Calculated properties

crystal	space group	system	theory	remark	result
Re(0001)-supported Pt3In with an intermediate iridium layer (strain +2%, temperature 250 °C)	-	-	RPBE harmonic vibrations	-	C-O stretch of atop CO 2051 cm⁻¹
Li2TiF6	I4/mmm	-	r2SCAN+rVV10	-	magnetic moment 0.00 μB per atom
orthorhombic BeAl3As3I2	C2221, orthorhombic	-	DD-RSH-CAM	-	calculated band gap by DD-RSH-CAM 2.86 eV
In2O2(CO3)	Cm	-	HSE06	-	calculated band gap 2.76 eV
orthorhombic AuOF	P212121, orthorhombic	-	r2SCAN+D4	-	density 9.31 g/cm³; energy above competing phases 69 meV/atom
rhombohedral ZrNbN2	R-3m, rhombohedral	-	PBE	-	magnetic moment 0.00 μB per atom
L12 Pt3Zn	Pm-3m, cubic	(111) surface	r2SCAN	-	work function 5.19 eV
monoclinic Pt2O3F2	C2/c, monoclinic	-	r2SCAN	-	density 10.23 g/cm³; energy above competing phases 91 meV/atom; cohesive energy 3.92 eV/atom
rhombohedral LiTmS2	R-3m, rhombohedral	-	r2SCAN	4f levels left out	calculated band gap 2.45 eV
10^15.6 cm⁻³ Nb-doped WS2 from growth at 900 °C and anion share 0	-	-	VASP (PBEsol)	an upper limit	log10 of the compensating charge per cm³ 12
trigonal Ni3Cu2Sb6	P-3m1, trigonal	-	r2SCAN	-	density 8.23 g/cm³; cohesive energy 3.46 eV/atom; states at Fermi level 0.534 per eV per atom
cubic Ca2BeH6	Fm-3m, cubic	-	r2SCAN	-	formation energy -0.48 eV per atom
rhombohedral Mg2P2Se6	R-3, rhombohedral	-	r2SCAN+rVV10	-	density 4.06 g/cm³; energy above competing phases -94 meV/atom; cohesive energy 3.42 eV/atom
tetragonal MgGa2Se4 (magnesium gallium selenide)	I-42m, tetragonal	-	r2SCAN+rVV10	-	formation energy -0.91 eV per atom
hexagonal RbHf2Se3	P63/mmc, hexagonal	-	the learned potential PET-MAD, at its own relaxed structure and not DFT's	-	volume in a learned potential, at its own relaxed structure 24.08 Å³ per atom; formation energy in a learned potential, at its own relaxed structures -1.322 eV per atom; energy above rivals in a learned potential, at its own relaxed structures 117 meV per atom
rhombohedral Zn3In2Se6	R3, rhombohedral	-	HSE06	-	calculated least direct gap 1.89 eV